Calculated properties

| crystal | space group | system | theory | result |
|---|---|---|---|---|
| BaMn2Sn2 | I4/mmm | - | PBEsol | DOS within ~0.2 eV of E_F 0.409 states/eV per atom; highest spin moment of any atom 3.604 Bohr magnetons |
| CGeSn8 | R3m | - | r²SCAN | DOS within ~0.2 eV of E_F 0.202 states/eV per atom |
| CoBiS | Pmn21 | - | mBEEF | DOS within ~0.2 eV of E_F 0.223 states/eV per atom |
| Hf2IrTa | P4/mmm | - | PBEsol | DOS within ~0.2 eV of E_F 0.868 states/eV per atom; Fermi-surface average of v_F 3.876 10⁵ m/s; isotropically averaged Drude plasma energy 4.969 eV; unscreened plasma energy in the basal plane 5.540 eV; Drude ħω_p (c-axis component) 3.565 eV; directionally averaged resistivity–mean free path product 9.775 10⁻¹⁶ Ω m² |
| HfS2Se2V | C2/m | - | HSE06 | DOS within ~0.2 eV of E_F 0.192 states/eV per atom; spin polarization P close to the Fermi level 54.95 %; highest spin moment of any atom 1.561 Bohr magnetons |
| Ge2Ir | I4/mcm | - | HISS+SOC | DOS within ~0.2 eV of E_F 0.240 states/eV per atom; energy per atom referenced to the Fm-3m structure 87.31 meV per atom |
| NiPdV4 | Cmmm | +1.5% biaxial strain in the (001) plane | WC | DOS within ~0.2 eV of E_F 1.082 states/eV per atom |
| AuLaPdZn | R3m | on the lattice of LaPdCuZn | LDA | DOS within ~0.2 eV of E_F 0.447 states/eV per atom; Fermi-surface average of v_F 5.888 10⁵ m/s |
| Ca2PdPt | Fm-3m | - | LDA | DOS within ~0.2 eV of E_F 0.225 states/eV per atom |
| YCoAl2 | Cmcm | on the lattice of YCoIn2 | SG4 | DOS within ~0.2 eV of E_F 0.680 states/eV per atom |
| TaNb3Ni2 | Amm2 | -2.4% biaxial strain in the (100) plane | vdW-DF2 | DOS within ~0.2 eV of E_F 0.824 states/eV per atom |
| AuBiTe2 | R-3m | on the lattice of InBiTe2 | PBEsol | DOS within ~0.2 eV of E_F 0.466 states/eV per atom; Fermi-surface average of v_F 7.052 10⁵ m/s |
| MgPdPtSi | Pmmm | - | PBEsol | DOS within ~0.2 eV of E_F 0.417 states/eV per atom; Fermi-surface average of v_F 6.765 10⁵ m/s; G_VRH 43.78 GPa; modulus of elasticity (Hill average) 120.7 GPa; isotropically averaged Drude plasma energy 6.770 eV; directionally averaged resistivity–mean free path product 9.447 10⁻¹⁶ Ω m² |
| SeZr | P-6m2 | on the lattice of ZrTe | HISS | DOS within ~0.2 eV of E_F 0.067 states/eV per atom |
| TiTaInC | P-6m2 | - | r²SCAN+SOC | DOS within ~0.2 eV of E_F 0.329 states/eV per atom |
| Si2TaZr | P2_1/m | - | HSE06 | DOS within ~0.2 eV of E_F 0.364 states/eV per atom |
| N2NbZr | Pmma | on the lattice of TaNbN2 | r²SCAN | DOS within ~0.2 eV of E_F 0.364 states/eV per atom |
| Ni3S | Cmcm | +1.5% biaxial strain in the (001) plane | LDA | DOS within ~0.2 eV of E_F 0.978 states/eV per atom |
| CaGeN | P4/nmm | +3% uniaxial strain along [001] | mTASK | DOS within ~0.2 eV of E_F 0.150 states/eV per atom |
| CuNi7 | Fm-3m | - | PBEsol+SOC | DOS within ~0.2 eV of E_F 1.385 states/eV per atom; highest spin moment of any atom 0.593 Bohr magnetons; largest magnitude of the atomic orbital moment μ_L 0.048 Bohr magnetons |
| AlGaNSb | P-4m2 | - | LDA | DOS within ~0.2 eV of E_F 0.340 states/eV per atom |
| CSc2 | P-3m1 | +1% biaxial strain in the (0001) plane | r²SCAN+D3(BJ)-ATM | DOS within ~0.2 eV of E_F 0.793 states/eV per atom; Fermi-surface average of v_F 2.168 10⁵ m/s; strain energy 2.798 meV per atom; average in-plane stress (tensile positive) 2.497 GPa |
| AgInSe2 | R-3m | -1.5% biaxial strain in the (11-20) plane | TM | DOS within ~0.2 eV of E_F 0.250 states/eV per atom; Fermi-surface average of v_F 3.693 10⁵ m/s |
| CGe4Si5 | R3m | -3% uniaxial strain along [0001] | r²SCAN | DOS within ~0.2 eV of E_F 0.052 states/eV per atom; strain energy 11.57 meV per atom; uniaxial stress (tension positive) -6.470 GPa |